First-principles data

According to DFT-r2SCAN, interstitial F next to a vacancy of Cu in CuAl2 (I4/mcm) (remark: not checked against measurements; only metastable, as the same atoms are lower as a pair) has an E<sub>f</sub> − E<sub>f</sub>,min for F sites, Cu-rich limit bounded by zero native defect formation energy of 1.60 eV, an E<sub>f</sub> − E<sub>f</sub>,min for F sites, Al-rich limit bounded by zero native defect formation energy of 0.71 eV and a ΔE<sub>f</sub> relative to the most stable F site (midpoint chemical potentials) of 1.15 eV.